rev-vdW-DF2 run on solid Mo(C11H19N2)O2Cl (C11H19N2 has SMILES CC(C)(C)c1cc(C(C)(C)C)[n-]n1), molecular crystal, space group Cc, 4 formula units per primitive cell finished: volumetric mass density = 1.567 g/cm³, lattice parameter (unique axis) = 10.215 Å
r2SCAN+rVV10 run on tetragonal (P42/nmc) phase of ZrO2 doped with Sc on 6.25% of cation sites, with 1.56% of the O sites vacant for charge compensation, coherent with the (111) plane of the polar phase at -1% biaxial strain, in its own most stable orientation, one SQS supercell (Zr30Sc2O63) finished: mass per unit volume = 5.978 g/cm³, effective polar phonon frequency ω_eff = 215 cm^-1